Computed values

Within r2SCAN, Y3PdZn2 (P4/mmm, no. 123) is found to have an energy of formation of -0.56 eV per atom.